DFT results

With PBEsol0, we obtain for Mg2SiO4 (P-3m1) a C44 of 85.76 GPa, a polycrystalline Poisson's ratio ν (Hill average) of 0.256, a vL (polycrystal) of 8.387 km/s, a polycrystalline shear wave velocity of 4.800 km/s and a Debye temperature from elastic wave velocities of 731.6 K. When Mg2SiO4 (forsterite, Pnma) is measured, the Poisson's ratio is 0.242, the longitudinal speed of sound is 8.57 km/s (298 K, Voigt-Reuss-Hill average) and the Debye temperature is 763 K. When Mg2SiO4 (olivine, Pnma) is measured, the transverse speed of sound is 4.95 km/s (298 K).
With PET-OMat-S (machine-learned potential), we obtain for tetragonal IrRu2Hf3 (P4/mmm) a C44 of 75.05 GPa, a polycrystalline Poisson's ratio ν (Hill average) of 0.328, a vL (polycrystal) of 4.455 km/s, a polycrystalline shear wave velocity of 2.254 km/s and a Debye temperature from elastic wave velocities of 291.3 K.
Calculations on ZrNbMn4 (P-3m1) with MACE-MPA-0 (machine-learned potential) yield a C44 of 36.10 GPa, a polycrystalline Poisson's ratio ν (Hill average) of 0.387, a vL (polycrystal) of 5.195 km/s, a polycrystalline shear wave velocity of 2.234 km/s and a Debye temperature from elastic wave velocities of 312.9 K.
Calculations on tetragonal InNi8 (I4/mmm) with PET-OMat-S (machine-learned potential) yield a C44 of 100.3 GPa, a polycrystalline Poisson's ratio ν (Hill average) of 0.325, a vL (polycrystal) of 5.439 km/s, a polycrystalline shear wave velocity of 2.768 km/s and a Debye temperature from elastic wave velocities of 406.4 K.
With PET-OMat-S (machine-learned potential), we obtain for rhombohedral CoIr4 (R-3m) a C44 of 162.9 GPa, a polycrystalline Poisson's ratio ν (Hill average) of 0.237, a vL (polycrystal) of 5.254 km/s, a polycrystalline shear wave velocity of 3.084 km/s and a Debye temperature from elastic wave velocities of 423.3 K.
Calculations on rhombohedral Sb3Te2 (R-3m) with PET-OMat-S (machine-learned potential) (remark: doubtful: it relaxed to a cell whose proportions differ from the given one's by over 8%) yield a C44 of 7.69 GPa, a polycrystalline Poisson's ratio ν (Hill average) of 0.360, a vL (polycrystal) of 2.888 km/s, a polycrystalline shear wave velocity of 1.349 km/s and a Debye temperature from elastic wave velocities of 141.9 K.
Calculations on Ti3Cu2 (I4/mmm) with PET-MAD-S 1.6 (machine-learned potential) yield a C44 of 85.88 GPa, a polycrystalline Poisson's ratio ν (Hill average) of 0.315, a vL (polycrystal) of 5.506 km/s, a polycrystalline shear wave velocity of 2.864 km/s and a Debye temperature from elastic wave velocities of 388.6 K. Experimentally, Cu0.4Ti0.6 (alloy, amorphous) has a Debye temperature of 306 K (calorimetric, melt-spun ribbon, from low-temperature T^3 term, pulse calorimetry).
With MACE-MPA-0 (machine-learned potential), we obtain for Sc3RuCoAl4 (P-6) a C44 of 72.42 GPa, a highest Gamma-point phonon wavenumber of the calculated cell of 312.8 cm⁻¹, a polycrystalline Poisson's ratio ν (Hill average) of 0.267, a vL (polycrystal) of 6.492 km/s, a polycrystalline shear wave velocity of 3.658 km/s and a Debye temperature from elastic wave velocities of 473.7 K.